{"compound": "gaseous YCl2(NH2)", "method": "PBE0-D3(BJ)", "electric dipole moment [D]": 2.68, "HOMO level [eV]": -7.72, "calculated HOMO-LUMO separation [eV]": 5.51, "E_ZPVE [kJ mol⁻¹]": 68.9, "standard molar entropy at 298 K [J/(mol K)]": 353, "strongest IR band position (harmonic) [1/cm]": 546}